## α-FeSi2, point defect Sc_Fe, 1/8 substitution
DFT-r2SCAN results
remark: doubtful
DOS within ~0.4 eV of E_F: 0.335 states/eV per atom
spin polarization near E_F: 26.01 %
total spin magnetic moment of the cell: 4.499 μB
maximum local spin moment: 0.949 μB

## Au2 Cu1 Pd5 (space group I4/mmm), point defect V_Cu^×, supercell of 32 atoms
DFT-PBEsol results
DOS within ~0.4 eV of E_F: 1.150 states/eV per atom

## ordered Sr0.5Ca0.5RhGe (space group P4mm), point defect Pb_Ge (site 2 of 2), 25% Pb doping
DFT (LDA) results
DOS within ~0.4 eV of E_F: 0.650 states/eV per atom

## Rh2Ni2AsP (space group P4mm)
DFT-r2SCAN results
remark: doubtful: the average over energy may be far from the value at the Fermi level itself, and can even change the other way
DOS within ~0.4 eV of E_F: 0.199 states/eV per atom